1. CaMg₂Sb₂ (space group P3̄m1, trigonal), ε_[11̄00] = -1.2%, uniaxial: PBE mean transverse strain 0.317 %
2. SSeW (space group P3̄m1, trigonal), ε_[11̄00] = -2.4%, uniaxial: PBE+D3(BJ) mean transverse strain 0.408 %
3. Co₃FeNi₃Pt (space group P4mm, tetragonal), ε_[001] = -1%, uniaxial: PBE mean transverse strain 0.371 %
4. titania (space group P3₂21, trigonal), ε_[11̄00] = +1.6%, uniaxial: r2SCAN mean transverse strain -0.607 %
5. NbMo7N8 (space group P3m1), -1% uniaxial strain along [0001]: PBE mean transverse strain 0.324 %
6. wurtzite SiGe (space group P63mc), -3.6% uniaxial strain along [0001]: PBE mean transverse strain 0.537 %
7. GeSn₂Te₃ (space group P3̄m1, trigonal), ε_[11̄00] = +0.8%, uniaxial: PBE mean transverse strain -0.214 %
8. stannite Cu2CdSnSe4 (space group I-42m), +1% uniaxial strain along [110]: r2SCAN mean transverse strain -0.329 %
9. Ge3C (space group P3m1), -0.8% uniaxial strain along [11-20]: PBEsol mean transverse strain 0.228 %
10. zinc germanium nitride (space group P3m1, trigonal), ε_[112̄0] = +2.4%, uniaxial: PBE mean transverse strain -0.589 %
11. MoN₂Nb (space group P3̄m1, trigonal), ε_[0001] = -2%, uniaxial: PBEsol mean transverse strain 0.525 %
12. HfO₈TiZr₂ (space group I4̄2m, tetragonal), ε_[110] = +1.5%, uniaxial: r2SCAN mean transverse strain -0.764 %